1. MnZn3S4 (No. 221): PET-OMat-S (machine-learned potential) bulk modulus 82 GPa